{"formula": "Ba-substituted m-phase ZrO2 (P21/c) with a Ba cation fraction of 6.25% and a compensating O-vacancy fraction of 3.12%", "case": "coherent with the (001) plane of the polar phase at -2% biaxial strain, in its own most stable orientation, one SQS supercell (Zr30Ba2O62)", "xc": "r2SCAN+rVV10", "σ∥ (mean in-plane stress, tensile positive) [GPa]": -8.0}
{"formula": "4H-SiC", "case": "F-Sc pair (F(i)–Sc(Si)), 4H polytype, charge 0, C1 symmetry, atom: the defect's F, with 1 C and 1 Sc as neighbours", "xc": "r²SCAN", "valence angle ∠(C–F–Sc) [deg]": 159}
{"formula": "Co", "sg": "P63/mmc", "case": "open step along [1-100] on the (0001) surface, unreconstructed, one layer high", "xc": "GGA-PBEsol", "remark": "the same calculation in r2SCAN+rVV10 missed its lab check", "ratio of this step's energy per length to that of the close-packed steps (A and B in turn)": 1.10, "formation energy per unit step length extrapolated to the non-interacting step limit from terrace widths between 2.5 and 6.1 Å [meV/Å]": 212.8}
{"formula": "HF-facilitated water attack on cluster-modeled SiO2 (SiF3-OSi(OH)3) with Si-O bond rupture in an aqueous medium", "case": "with 3 extra explicit water molecules and 1 M etchant, via an associative route", "xc": "PBE0-D3(BJ)/SMD//B3LYP-D4", "remark": "this method missed its lab check; another of the molecules may react from a side branch more easily", "overall free-energy barrier ΔG‡ (25 °C, largest climb from the reactants or any earlier minimum) [kJ mol⁻¹]": 38.8, "log10 of the pseudo-first-order Eyring rate constant per bond in s⁻¹ at 25 °C and 1 mol/L etchant": 6.0}
{"formula": "Pd2Al3", "sg": "P-3m1", "case": "freestanding 0.44 nm (10-10) film, conduction along [0001] at 300 K, 4 layers of atoms, each face ending in aluminum", "xc": "RPBE on rescaled r2SCAN geometries", "remark": "not checked against measurements", "ballistic conductance per unit width G/W [G₀/nm]": 1.33, "Sharvin conductance per unit area [×10¹⁵ S/m²]": 0.231, "bulk-normalized ballistic conductance per area": 0.507, "conductivity relative to bulk at the same constant relaxation time": 0.238}
{"formula": "gaseous Co(acac)(C2H4)⁺", "case": "quartet, cation of: (acetylacetonato)(ethylene)cobalt", "xc": "B2GP-PLYP-D3(BJ)//ωB97X-D3(BJ)", "ΔE_elec (doublet − quartet) [eV]": 0.67}
{"formula": "ordered monolayer of NbOI2-type NbOClBr with alternating Cl and Br bridges whose metals pair up across Cl", "case": "energy-minimized from a polar starting model", "xc": "HSE06 on r2SCAN+rVV10 geometries", "remark": "not checked against measurements", "calculated Eg [eV]": 1.84}
{"formula": "splitting of AlH(CH3)2F* into AlH(CH3)F* + CH3* on the mixed aluminum/ruthenium-terminated RuAl(110) surface", "xc": "RPBE//rev-vdW-DF2", "intrinsic activation energy of the surface step, from the adsorbed reactant [eV]": 0.23}
{"formula": "ZnSe (F-43m) with Cl on 1.56% of the Se sites (3.4×10²⁰ cm⁻³)", "case": "periodic array of neutral dopants, at the undoped r2SCAN lattice, no spin-orbit coupling", "xc": "TASK on r2SCAN geometries", "remark": "not checked against measurements", "free electrons per dopant": 1}
{"formula": "NbSi2", "sg": "P6222", "case": "vacancy-mediated Fe diffusion, Nb-site substitutional–vacancy pair, vacancy also on the Nb site", "xc": "r²SCAN", "remark": "not checked against measurements; an upper bound; activation energies built on it missed their lab check", "Em (3D) [eV]": 4.77, "peak energy of the highest impurity–vacancy exchange step, measured from the most strongly bound impurity–vacancy pair [eV]": 4.30}
{"formula": "Ga2O3 with an amorphous structure", "case": "Ga atom (bonded to 4 O; 3.68 Å from the defect) at an O vacancy (charge +2; the missing O was bonded to 3 Ga; nearest metals Ga at 2.3 Å, Ga at 2.3 Å, Ga at 2.5 Å, Ga at 3.1 Å and Ga at 3.1 Å)", "xc": "r²SCAN", "remark": "not checked against measurements; a learned potential made the glass; without the cell's charged background, about 0.2 eV higher per unit of positive charge; with the core hole its sign may differ", "Ga 1s binding energy shift in the initial-state approximation, relative to the Ga mean in the pristine film [eV]": 0.28, "ΔEB(Ga 1s, initial state) with respect to the same site in the defect-free cell [eV]": 0.19}
{"formula": "a Ge vacancy near the interface of pseudomorphic Ge on Si(001)", "case": "3.6 Å into the Ge from interface 1, at a site bonded to 4 Ge", "xc": "HSE", "remark": "one site in one model", "net magnetic moment (spin only) in charge state 0 [μB]": 0.00, "shortest Ge-Ge distance across the vacancy in charge state 0 [Å]": 2.81}
{"formula": "Si", "sg": "Fd-3m", "case": "interstitial Be at the Lomer edge dislocation, Burgers vector 1/2⟨110⟩, line along ⟨110⟩, glide plane (001), core structure: 5/7 ring, one defect per 15.4 Å of line", "xc": "r²SCAN", "remark": "not checked against measurements; the crystal between the cell's cores is strongly sheared", "ε(+2/+1) − E_VBM in the bulk [eV]": 0.14, "ε(+1/0) − E_VBM in the bulk [eV]": 0.55}
{"formula": "amorphous HfO2 surface with OH at an areal density of 6.7 nm⁻²", "case": "Br atom (in Br3Si; bonded to Si; one of 3 alike) of reacted SiBr4 (split into Br3Si (on O) and Br (on Hf)), coverage = 0.84/nm2", "xc": "PBEsol ΔSCF on r2SCAN+rVV10 geometries", "remark": "its lab check passed, but had no case like this; one small patch, and a learned potential made the glass; other products may be lower", "Br 3d5/2 BE (vs. E_vac of the adsorbate-free surface, one-point calibration to experiment) [eV]": 74.48}
{"formula": "gas-phase ion-pair formation e⁻ + BCl2(dmp) → BCl(dmp)⁺ + Cl⁻ + e⁻", "case": "dmp: 3-dimethylaminopropyl", "xc": "CCSD(T)//ωB97X-D3(BJ)", "remark": "not checked against measurements", "thermochemical threshold Eth(0 K) [eV]": 6.16}
{"formula": "zinc-blende GaAs", "sg": "F-43m", "case": "Sn-N pair (Sn(Ga)–N(As)), charge 0, spin 1/2, about C3v symmetry, nucleus: As with 3 Ga at 2.45 to 2.46 Å and 1 Sn at 2.67 Å, 4.31 Å from the atom with the most spin, mean of 3 alike", "xc": "r2SCAN on HSE06 geometries", "remark": "a mean over unlike nuclei or directions", "⁷⁵As nuclear quadrupole coupling constant [MHz]": 47.4, "atomic spin population (Voronoi partitioning) [electrons]": 0.080}
{"formula": "the gas-phase ligand exchange MoF6 + In(CH3)3 → Mo(CH3)F5 + In(CH3)2F", "xc": "ωB97X-D3(BJ) (ωB97X-V for some structures)", "ΔS‡ (298 K, 1 bar, singlet path, vs. separated reactants) [J/(mol K)]": -186.4, "zero-point energy correction to the activation enthalpy from separated reactants (singlet pathway) [kJ mol⁻¹]": 7.5}
{"formula": "single Nb adatom at a densely packed step edge of W(110)", "xc": "GGA-PBEsol", "remark": "the same calculation in r2SCAN+rVV10 missed its lab check on barriers", "hop barrier on the terrace at the top of the step [eV]": 0.689, "hop barrier for an adatom attached at the step's foot, moving along the step [eV]": 0.710, "barrier for adatom descent by rolling over the step edge, from the upper-edge site [eV]": 1.940, "Ehrlich–Schwöbel barrier via hopping (saddle-point energy at the step minus that on the terrace) [eV]": 1.715, "step-edge exchange barrier for downward transport, referenced to the adatom at the upper edge [eV]": 1.319, "Ehrlich-Schwoebel (ES) barrier, exchange mechanism, as descent saddle minus terrace saddle [eV]": 1.094}
{"formula": "tetragonal SrTiO3", "case": "Ru substituting for Ti (Ru(Ti)), charge -1, spin 1/2, about C4h symmetry, nucleus: Ti with 6 O at 1.90 to 1.99 Å, 3.88 Å from the atom with the most spin, mean of 4 alike", "xc": "PBEsol on HSE06 geometries", "remark": "not checked against measurements; some of the distortion may be the host's own; the sign means little, as η is near 1", "nuclear quadrupole coupling constant CQ of ⁴⁷Ti [MHz]": 3.52}
{"formula": "RuCl2(CO)3* dissociation into RuCl2(CO)2* and CO* on Ru(0001) with 7.9 preadsorbed NH per nm²", "case": "cell cross-section 1.02 nm^2", "xc": "harmonic transition-state theory on r2SCAN+rVV10//rev-vdW-DF2", "remark": "the same calculation in rev-vdW-DF2 missed its lab check on clean surfaces' barriers; the layer rearranges into a higher form than its reference, and a lower one may exist; the barrier may be too high, as the path starts above the reactants' lowest state; may be too fast, as any rise to the separated fragments isn't counted", "lg(k_fwd/s⁻¹) at 200 °C": 8.7, "lg(k_fwd/s⁻¹) at 300 °C": 9.4, "lg(k_fwd/s⁻¹) at 400 °C": 9.9}
{"formula": "wurtzite GaN", "sg": "P63mc", "case": "Li on Ga's site next to Sc on Ga's site, charge -1, spin 1/2, about C1 symmetry, nucleus: Ga with 4 N at 1.92 to 1.95 Å, 1.95 Å from the atom with the most spin", "xc": "HSE", "remark": "the isotropic part lacks core polarization", "A_iso(⁶⁹Ga) [MHz]": -93.4, "anisotropic part (A∥ − a_iso)/2 of the ⁶⁹Ga hyperfine interaction [MHz]": 2.75}
{"formula": "inward diffusion of F at the Al-terminated θ-CuAl2(001) surface", "case": "the most weakly bound atom of an adsorbed layer of 9.6 F atoms/nm² (7 per cell), with the others left on the surface, from its most stable site up to 2.15 Å deep to that 2.15 to 5 Å deep", "xc": "RPBE on rescaled rev-vdW-DF2 geometries", "remark": "not checked against measurements; the layer reconstructs the surface, and other reconstructions may be lower; a whole plane shifted sideways, so it may depend on the slab's size; metastable, as a structure with a displaced host atom lies lower; a lower minimum on the outer side makes the barrier from there higher; the saddle leads to a state with a displaced host atom", "overall barrier height excluding zero-point energy [eV]": 0.61}
{"formula": "MgO", "sg": "Fm-3m", "case": "Cu on Mg's site, neutral, 1 unpaired electron, 1e20 defects/cm³", "xc": "r2SCAN + T-matrix and Boltzmann transport", "remark": "this method missed its lab check; leaves out scattering by the defect's spin or reorientation", "mean phonon scattering rate at 2 THz due solely to defect-induced IFC changes [ns⁻¹]": 4.7, "mean phonon scattering rate at 3 THz due solely to defect-induced IFC changes [ns⁻¹]": 31, "mean phonon scattering rate at 4 THz due solely to defect-induced IFC changes [ns⁻¹]": 91, "mean phonon scattering rate at 6 THz due solely to defect-induced IFC changes [ns⁻¹]": 67, "mean phonon scattering rate at 8 THz due solely to defect-induced IFC changes [ns⁻¹]": 35, "mean phonon scattering rate at 12 THz due solely to defect-induced IFC changes [ns⁻¹]": 50}
{"formula": "Ga-Zn-O in the amorphous phase (Ga:Zn at. ratio 1:5)", "case": "H atom (neighbours Zn at 1.57 Å (which has 3 O), Zn at 1.67 Å (3 O); nearest O at 2.54 and 2.67 Å) at interstitial H (charge -1; as H on metal; nearest metals Zn at 1.6 Å, Zn at 1.7 Å, Zn at 2.8 Å, Zn at 3.1 Å and Zn at 3.2 Å)", "xc": "r²SCAN", "remark": "such values missed their lab check, which had only other elements; a learned potential made the glass; usually not the lowest form at this charge; includes a lasting rearrangement of the glass", "NQCC C_Q for ²H [MHz]": 0.087, "EFG asymmetry parameter η": 0.28}
{"formula": "cubic GaSb", "case": "interstitial H (H(i)), charge +1, atom: Sb with 1 H at 1.76 Å and 3 Ga at 2.67 Å, 1.8 Å from the defect", "xc": "r2SCAN ΔSCF", "remark": "such values missed their lab check, which had only other elements; one k-point can split like atoms by about 0.3 eV", "Sb 3d BE shift due to initial-state effects, relative to the perfect lattice [eV]": 0.77}
{"formula": "reaction Sc(Me-amd)Cp2* → Sc(CH3NC(CH3)NCH2)Cp2* + H* on Al/Sc-terminated Al3Sc(111) precovered with 3.4 C2H5 per nm²", "case": "2.03 nm² cell, Me-amd: N,N'-dimethylacetamidinate", "xc": "optB88-vdW//rev-vdW-DF2", "remark": "the same calculation in rev-vdW-DF2 missed its lab check on clean surfaces' barriers", "intrinsic activation energy of the surface step, from the adsorbed reactant [eV]": 1.29, "transition-state energy referenced to the vapour-phase reactant [eV]": 0.21}
{"formula": "a-InGaZnO4 obtained at a quenching rate of 3 K ps⁻¹", "case": "In atom (neighbours O at 2.07, 2.16, 2.23 and 2.24 Å; nearest metal In at 3.17 Å; 1.92 Å from the defect) with the most spin in its sphere at an O vacancy holding one H (charge 0; as H on metal; the missing O was bonded to 2 In and 1 Zn; nearest metals In at 1.9 Å, In at 2.1 Å, Zn at 2.1 Å, Ga at 3.3 Å and Zn at 3.4 Å)", "xc": "r²SCAN", "remark": "not checked against measurements; a learned potential made the glass; it may ionize in a larger cell; this method's Ga and In couplings were 30 to 70% too small in two measured radicals; the isotropic part lacks core polarization; this form is never the stable one in HSE06", "isotropic ¹¹⁵In HFCC [MHz]": 3457, "smallest-magnitude eigenvalue of the In-115 hyperfine matrix [MHz]": 3403, "second-strongest principal hyperfine coupling to the indium-115 nucleus [MHz]": 3409, "¹¹⁵In A-tensor principal value (largest by absolute value) [MHz]": 3559}
{"formula": "reaction Hf(N(CH3)2)3Cp(NH)* + H* → Hf(N(CH3)2)2Cp(NH)* + HN(CH3)2* on Hf/N-terminated HfN(100)", "xc": "harmonic transition-state theory on r2SCAN+rVV10//rev-vdW-DF2", "remark": "the same calculation in rev-vdW-DF2 missed its lab check on barriers; a much lower path may exist; only an estimate, as no saddle converged", "common logarithm of the rate constant of the forward reaction in s⁻¹ per site, at 200 °C and unit coverages": -9.5, "common logarithm of the rate constant of the forward reaction in s⁻¹ per site, at 300 °C and unit coverages": -5.6, "common logarithm of the rate constant of the forward reaction in s⁻¹ per site, at 400 °C and unit coverages": -2.9, "log10 of the reverse reaction rate per site in s⁻¹ at unit coverages and 300 °C": -1.5}
{"formula": "zinc-blende phase of Zn0.67Mg0.33O in which sodium substitution for 8.33% of the cations is compensated by vacancies on 4.17% of the oxygen sublattice", "case": "fully relaxed, single Zn28Mg16Na4O46 SQS", "xc": "HSE06 on r2SCAN+rVV10 geometries", "remark": "not checked against measurements", "energy difference from the wurtzite phase, E − E_wurtzite [meV per formula unit]": 42.9}
{"formula": "gas-phase dissociation ZnMe(NMe2)⁺ → ZnMe + NMe2⁺ (rearranged)", "xc": "ωB97M-V//ωB97X-D3(BJ)", "remark": "not checked against measurements; a structure keeps a stray imaginary mode", "dissociation energy (T = 0 K) [eV]": 1.37}
{"formula": "CH2C(CH)O* on Al/Cu-terminated η2-CuAl(001), Miller indices in the b < c < a setting", "xc": "rev-vdW-DF2", "remark": "this method missed its lab check", "E_form (ref. CH4(g), H2O(g), H2(g)) [eV]": 2.20}
{"formula": "freestanding (-111)-oriented monoclinic HfO2 (P21/c) thin film with a thickness of 6 cation layers", "case": "with 2 H2O taken up on each face, doped with 1 Si for Hf per 44 Å² cell, dopants in the outermost cation layer", "xc": "PBEsol on r2SCAN+rVV10 geometries", "remark": "not checked against measurements; includes a lasting rearrangement of the host; sensitive to the arrangement of H", "E_vac offset change vs. undoped film (dopant-side face − far face) [eV]": 0.80}